Q: What does PET-OMat-S (machine-learned potential) give for Cu₁₆Rh₄TaTi₃ [P-43m, cubic]?
A: The formation energy per atom is -0.15 eV per atom.

Task: estimate the optB88-vdW result for GePdY₂ [P2₁/m, monoclinic] (remark: doubtful: it includes the strain energy of another functional's geometry).
Answer: formation energy per atom -0.94 eV per atom